{"compound": "monoclinic Cu3AsSe3S", "space_group": "Cm, #8", "method": "r2SCAN", "E_f [eV atom⁻¹]": -0.22}
{"compound": "scheelite-type MoSrO4", "method": "r2SCAN", "volumetric mass density [g/cm3]": 4.69, "formation energy ΔEcp relative to the most competing phases [meV/atom]": -254, "E_coh per atom [eV atom⁻¹]": 5.89, "observed": "density = 4.701 g/cm³ (tetragonal, 298 K)"}
{"compound": "monoclinic Dy2Te4O11", "space_group": "C2/c, #15", "system": "(001)-oriented surface", "method": "r2SCAN", "surface energy σ [J m-2]": 0.30}
{"compound": "monoclinic CrAgF4", "space_group": "P21/c, #14", "method": "r2SCAN", "E_f [eV atom⁻¹]": -2.47}
{"compound": "rhombohedral Cs3CO3F", "space_group": "R-3c, #167", "method": "DD-r2SCANH with spin-orbit coupling", "calculated bandgap [eV]": 7.55}
{"compound": "Fe4Co3", "space_group": "R-3m", "method": "r2SCAN, at 300 K with vibrations", "equilibrium volume at room temperature (r2SCAN + phonons) [Å³ per atom]": 11.50}
{"compound": "cubic V4Co3CaO12", "space_group": "Im-3, #204", "method": "r2SCAN", "volumetric mass density [g/cm3]": 5.18, "formation energy ΔEcp relative to the most competing phases [meV/atom]": 63, "E_coh per atom [eV atom⁻¹]": 5.71, "Fermi-level density of states [per eV per atom]": 0.09}
{"compound": "monoclinic Pt5Rh2", "space_group": "C2/m, #12", "system": "(31-1)-oriented surface", "method": "r2SCAN", "electron work function [eV]": 5.50}
{"compound": "hexagonal GaNi3La2", "space_group": "P63/mmc, #194", "method": "r2SCAN", "K0 [GPa]": 85}
{"compound": "tetragonal ZnCe2As4", "space_group": "P-4m2, #115", "method": "r2SCAN+rVV10", "E_f [eV atom⁻¹]": -1.06}
{"compound": "hexagonal Pr10Sb3Te3", "space_group": "P-62m, #189", "method": "r2SCAN+rVV10", "remark": "4f moments left out", "magnetization M [μB per atom]": 0.00}
{"compound": "trigonal CaAs2O6", "space_group": "P-31m, #162", "method": "HSE06", "E_f [eV atom⁻¹]": -1.83}
{"compound": "monoclinic In4SbS8", "space_group": "Cm, #8", "method": "r2SCAN", "volumetric mass density [g/cm3]": 3.85, "formation energy ΔEcp relative to the most competing phases [meV/atom]": 103, "E_coh per atom [eV atom⁻¹]": 3.30, "Fermi-level density of states [per eV per atom]": 0.18}
{"compound": "Zr2Cd", "space_group": "I4/mmm", "method": "r2SCAN", "magnetization M [μB per atom]": 0.00}
{"compound": "tetragonal HfScSb", "space_group": "P4/nmm, #129", "method": "r2SCAN+rVV10, for the best-conducting or the mean polarisation", "remark": "above a zero of ε1 at 1.26 eV that is too damped to count", "first plasmon energy Ep (best-conducting or mean polarisation) [eV]": 16.93}
{"compound": "monoclinic CoCuS4", "space_group": "P21/c, #14", "method": "r2SCAN", "attenuation length at a wavelength of 30.4 nm from time-dependent DFT [nm]": 47.6, "attenuation length at a wavelength of 58.4 nm from time-dependent DFT [nm]": 9.2, "30.4 nm reflectivity calculated with time-dependent DFT [%]": 0.46, "58.4 nm reflectivity calculated with time-dependent DFT [%]": 27.0}